DFT results

rock-salt InSe [Fm-3m] was studied in GGA-PBE, where its K_0 equals 50 GPa. As measured, it has a bulk modulus of 51.2 GPa (rock-salt, high-pressure phase, equation of state extrapolated to zero pressure, powder XRD).

Within SevenNet-0 (machine-learned potential), ordered AlAs0.75Sb0.25 [Amm2, #38] is found to have a K_0 of 60 GPa.

In5GaSb2As4 [Pm, #6] was studied in MACE-MPA-0 (machine-learned potential), where its K_0 equals 47 GPa.

RbHgF3 (rubidium mercury fluoride) [Pm-3m, #221] was studied in RPBE, where its K_0 equals 54 GPa.

PbSi2N4 [R3m, #160] was studied in PET-MAD-S 1.6 (machine-learned potential), where its K_0 equals 163 GPa.

Within PET-MAD-S 1.6 (machine-learned potential), Hf5Al2C3 (hafnium aluminum carbide) [R-3m, #166] is found to have a K_0 of 142 GPa.

InGa2Al2N5 (indium gallium aluminum nitride) [Cm, #8] was studied in PET-OMat-S+D3(BJ) (machine-learned potential), where its K_0 equals 173 GPa.

Si3C5 [P-43m, #215] was studied in PET-OMat-S (machine-learned potential), where its K_0 equals 228 GPa.

Within GGA-PBE, GeSi2C2Sn [P3m1, #156] is found to have a K_0 of 107 GPa.

Within optB88-vdW, gold is found to have a K_0 of 145 GPa. Experiment gives Au (Fm-3m) a bulk modulus of 173.2 GPa (298 K, isothermal).

ordered Hg0.8Zn0.2Te [I-4m2, #119] was studied in MACE-MPA-0+D3(BJ) (machine-learned potential), where its K_0 equals 41 GPa.

Al4CoRu3 [Im-3m] was studied in PET-MAD-S 1.6 (machine-learned potential), where its K_0 equals 205 GPa.